Simulation summary

α-cristobalite SiO2(101) with a single-silanol density of 4.9 × 10^14 cm⁻², etch step (*O)3SiF + HF(g) + H2O(g) → (*O)2SiF2 + *OH + H2O(g) (HF breaking the Si-O back bond, with H2O as the proton's relay; biaxially strained by +4%), simulation cell with a 1.76 nm² cross-section parallel to the surface | RPBE//r²SCAN+rVV10 (remark: not checked against measurements) | co-adsorption energy of both molecules before reaction (negative if bound): -0.77 eV | reaction energy (from the separated reactants to the separated products): 0.29 eV | reaction energy (from the separated reactants to the separated products, at the best site found): 0.01 eV | reaction energy (from the separated reactants to the adsorbed products, before desorption): 0.07 eV | desorption energy of the gaseous product: 0.21 eV